Computed values

At the r2SCAN+rVV10 level, Mo_Se in trigonal elemental selenium in P3121, no. 152 (5.56% Mo) shows a M_tot per cell of 2.052 Bohr magnetons and a largest local spin magnetic moment μ_spin of 1.520 Bohr magnetons.
At the r2SCAN level, triclinic Au3Ge2(100) surface in P-1, no. 2 (9.8 Å film) shows a workfunction of 4.67 eV.